Computed values

* AgNiSn (space group F-43m): PET-OMat-S (machine-learned potential) wavenumber of the lowest-lying optical phonon at the Brillouin zone centre (negative if imaginary) 127.2 cm-1